Calculated properties

We ran optB88-vdW//r2SCAN+rVV10 on the reaction O-H* + Ru(chd)(CO)3 → O-Ru(CO)3(chd·H)* (Ru(chd)(CO)3 = tricarbonyl(1,3-cyclohexadiene)ruthenium) on methylated amorphous SiO2 with 2.8 × 10¹⁴ Si-CH3/cm² and 1.4 × 10¹⁴ OH/cm² (SiOCH model) (surface cell area 1.45 nm²) (remark: r2SCAN+rVV10 missed its lab check on barriers; one patch of a glass that a learned potential made; the slab may have a lower form) and found that its activation barrier (from the adsorbed state) is 1.22 eV and its transition-state energy (relative to the separated reactants) is 0.37 eV.